DFT results

Crystal & Case & Method & Remark & Core-level Ga 2p binding-energy shift (relative to its element's mean in the defect-free film) [eV] \\
\hline
amorphous-phase InGaZnO$_{4}$ & Ga atom (neighbours O at 1.83, 1.85, 1.86 and 1.87 Å; nearest metal Zn at 2.88 Å; 3.97 Å from the defect) at interstitial H (charge +1; as a hydroxyl; nearest metals In at 2.6 Å, Ga at 2.7 Å, Zn at 2.7 Å, Zn at 2.8 Å and Ga at 3.0 Å) & LAK ΔSCF on r2SCAN geometries & not checked against measurements; a learned potential made the glass; without the cell's charged background, about 0.2 eV higher per unit of positive charge & -0.15 \\